Simulation summary

1. SiGe3O8 [C2]: MACE-MPA-0 (machine-learned potential) atomic volume 16 A^3/atom